Simulation summary

DFT (r2SCAN) predicts that NaCaLuF6 in P3 has an electron band mass of 0.55 m_0. DFT (LDA) gives hexagonal Bi<sub>2</sub>CN<sub>2</sub>O<sub>2</sub> in P6<sub>3</sub>/mmc, No. 194 (remark: doubtful) an electron band mass of 0.67 m_0. DFT (r2SCAN) predicts that GaAl3BP5 in R3m (-1% biaxial strain in the (10-10) plane) has an electron band mass of 0.22 m_0. DFT (r2SCAN) gives K7RbO4 in Imm2 an electron band mass of 0.41 m_0. TASK gives ilmenite-type CaSnO<sub>3</sub> an electron band mass of 0.48 m_0. DFT-PBEsol gives triclinic SrCaSnGeSe<sub>4</sub> in P1, No. 1 (remark: doubtful: it relaxed to a cell whose proportions differ from the given one's by over 8%) an electron band mass of 0.30 m_0. hybrid DFT (HSE06) predicts that half-Heusler NbIrGe in F-43m, No. 216 has an electron band mass of 0.26 m_0. DFT (r2SCAN) gives tetragonal Ag<sub>4</sub>CuAuV<sub>2</sub>Te<sub>8</sub> in I-4m2, No. 119 (remark: doubtful) an electron band mass of 3.16 m_0.